{"formula": "SiCl₄ + GeH₃ → SiCl₃ + GeH₃Cl (abstraction, gas phase)", "xc": "transition-state theory with Eckart tunneling on PW6B95-D3(BJ)//ωB97X-D3(BJ)", "log10 of the rate constant in cm³ molecule⁻¹ s⁻¹ (100 °C, high-pressure limit)": -21.9, "log10 of the rate constant in cm³ molecule⁻¹ s⁻¹ (200 °C, high-pressure limit)": -19.9, "log10 of the rate constant in cm³ molecule⁻¹ s⁻¹ (300 °C, high-pressure limit)": -18.6, "log10 of the rate constant in cm³ molecule⁻¹ s⁻¹ (400 °C, high-pressure limit)": -17.6}
{"formula": "bare Co(0001)", "case": "ordered monolayer of the carboxylic acid C13H10O2 (R-COOH → RCOO* + ½ H2, R = biphenyl-4-yl), 3.17 molecules per nm², 1 per cell", "xc": "rev-vdW-DF2", "mean number of bonds to the surface [per molecule]": 2, "mean bond length from the molecule's O to the surface's Co [Å]": 1.96}